1. ScSI (space group Pmmn): AMSET without the carriers' screening of phonons (r2SCAN's bands fitted to HSE06's, with spin-orbit coupling) share of polar phonons in the pure crystal's scattering of electrons at 600 K 94 %, ratio of the best axis's peak power factor with electrons at 600 K by AMSET to the worst axis's at that doping 108.6, peak power factor with electrons at 600 K by AMSET along the best axis 27.8 μW/(cm K²), conductivity with 10¹⁹ electrons per cm³ at 600 K by AMSET 3 S/cm, mobility with 10¹⁹ electrons per cm³ at 600 K by AMSET 2 cm²/(V s)
2. Cu2GaAlSe4 (space group I-4): AMSET without the carriers' screening of phonons (r2SCAN's bands fitted to HSE06's, with spin-orbit coupling) share of polar phonons in the pure crystal's scattering of electrons at 600 K 94 %, ratio of the best axis's peak power factor with electrons at 600 K by AMSET to the worst axis's at that doping 1.0, peak power factor with electrons at 600 K by AMSET along the best axis 7.3 μW/(cm K²), conductivity with 10¹⁹ electrons per cm³ at 600 K by AMSET 266 S/cm, mobility with 10¹⁹ electrons per cm³ at 600 K by AMSET 166 cm²/(V s)
3. CuGaSeS (space group I212121): AMSET without the carriers' screening of phonons (r2SCAN's bands fitted to HSE06's, with spin-orbit coupling) share of polar phonons in the pure crystal's scattering of electrons at 600 K 93 %, ratio of the best axis's peak power factor with electrons at 600 K by AMSET to the worst axis's at that doping 1.1, peak power factor with electrons at 600 K by AMSET along the best axis 7.1 μW/(cm K²), conductivity with 10¹⁹ electrons per cm³ at 600 K by AMSET 235 S/cm, mobility with 10¹⁹ electrons per cm³ at 600 K by AMSET 147 cm²/(V s)
4. SnS2 (tin(IV) sulfide) (space group Fd-3m): AMSET without the carriers' screening of phonons (r2SCAN's bands fitted to HSE06's, with spin-orbit coupling) share of polar phonons in the pure crystal's scattering of electrons at 600 K 99 %, ratio of the best axis's peak power factor with electrons at 600 K by AMSET to the worst axis's at that doping 1.0, peak power factor with electrons at 600 K by AMSET along the best axis 11.4 μW/(cm K²), conductivity with 10¹⁹ electrons per cm³ at 600 K by AMSET 27 S/cm, mobility with 10¹⁹ electrons per cm³ at 600 K by AMSET 17 cm²/(V s)
5. imiterite Ag2HgS2: AMSET without the carriers' screening of phonons (r2SCAN's bands fitted to HSE06's, with spin-orbit coupling) share of polar phonons in the pure crystal's scattering of electrons at 600 K 97 %, ratio of the best axis's peak power factor with electrons at 600 K by AMSET to the worst axis's at that doping 1.8, peak power factor with electrons at 600 K by AMSET along the best axis 5.7 μW/(cm K²), conductivity with 10¹⁹ electrons per cm³ at 600 K by AMSET 95 S/cm, mobility with 10¹⁹ electrons per cm³ at 600 K by AMSET 59 cm²/(V s)
6. BiSb3Te6 (space group R3m): AMSET without the carriers' screening of phonons (r2SCAN's bands fitted to HSE06's, with spin-orbit coupling) share of polar phonons in the pure crystal's scattering of electrons at 600 K 87 %, ratio of the best axis's peak power factor with electrons at 600 K by AMSET to the worst axis's at that doping 8.7, peak power factor with electrons at 600 K by AMSET along the best axis 29.5 μW/(cm K²), conductivity with 10¹⁹ electrons per cm³ at 600 K by AMSET 351 S/cm, mobility with 10¹⁹ electrons per cm³ at 600 K by AMSET 105 cm²/(V s)
7. Cu2GaAlTe4 (space group I-4), temperature: 600, bands: hse06, carriers: electrons, doping: 19: AMSET without the carriers' screening of phonons (r2SCAN's bands fitted to HSE06's, with spin-orbit coupling) share of polar phonons in the pure crystal's scattering of electrons at 600 K 82 %, rate at which polar phonons scatter electrons in the pure crystal at 600 K 32.5 per ps, conductivity with 10¹⁹ electrons per cm³ at 600 K by AMSET 136 S/cm, Seebeck coefficient with 10¹⁹ electrons per cm³ at 600 K by AMSET -309 μV/K
8. ordered Cd0.75Zn0.25Se (space group P-43m): AMSET without the carriers' screening of phonons (r2SCAN's bands fitted to HSE06's, with spin-orbit coupling) share of polar phonons in the pure crystal's scattering of electrons at 600 K 96 %, ratio of the best axis's peak power factor with electrons at 600 K by AMSET to the worst axis's at that doping 1.0, peak power factor with electrons at 600 K by AMSET along the best axis 3.9 μW/(cm K²), conductivity with 10¹⁹ electrons per cm³ at 600 K by AMSET 192 S/cm, mobility with 10¹⁹ electrons per cm³ at 600 K by AMSET 120 cm²/(V s)
9. AgGaSeS (space group Cc): AMSET without the carriers' screening of phonons (r2SCAN's bands fitted to HSE06's, with spin-orbit coupling) share of polar phonons in the pure crystal's scattering of electrons at 600 K 91 %, ratio of the best axis's peak power factor with electrons at 600 K by AMSET to the worst axis's at that doping 1.1, peak power factor with electrons at 600 K by AMSET along the best axis 4.8 μW/(cm K²), conductivity with 10¹⁹ electrons per cm³ at 600 K by AMSET 154 S/cm, mobility with 10¹⁹ electrons per cm³ at 600 K by AMSET 96 cm²/(V s)
10. CaGa2S4 (calcium gallium sulfide) (space group Cccm): AMSET without the carriers' screening of phonons (r2SCAN's bands fitted to HSE06's, with spin-orbit coupling) share of polar phonons in the pure crystal's scattering of electrons at 600 K 97 %, ratio of the best axis's peak power factor with electrons at 600 K by AMSET to the worst axis's at that doping 8.0, peak power factor with electrons at 600 K by AMSET along the best axis 10.8 μW/(cm K²), conductivity with 10¹⁹ electrons per cm³ at 600 K by AMSET 16 S/cm, mobility with 10¹⁹ electrons per cm³ at 600 K by AMSET 10 cm²/(V s)
11. NbCoSn (space group F-43m): AMSET without the carriers' screening of phonons (r2SCAN's bands fitted to HSE06's, with spin-orbit coupling) share of polar phonons in the pure crystal's scattering of electrons at 600 K 92 %, ratio of the best axis's peak power factor with electrons at 600 K by AMSET to the worst axis's at that doping 1.0, peak power factor with electrons at 600 K by AMSET along the best axis 56.9 μW/(cm K²), conductivity with 10¹⁹ electrons per cm³ at 600 K by AMSET 44 S/cm, mobility with 10¹⁹ electrons per cm³ at 600 K by AMSET 28 cm²/(V s)
12. ZnAlAsS (space group R3m): AMSET without the carriers' screening of phonons (r2SCAN's bands fitted to HSE06's, with spin-orbit coupling) share of polar phonons in the pure crystal's scattering of electrons at 600 K 97 %, ratio of the best axis's peak power factor with electrons at 600 K by AMSET to the worst axis's at that doping 1.1, peak power factor with electrons at 600 K by AMSET along the best axis 7.2 μW/(cm K²), conductivity with 10¹⁹ electrons per cm³ at 600 K by AMSET 131 S/cm, mobility with 10¹⁹ electrons per cm³ at 600 K by AMSET 82 cm²/(V s)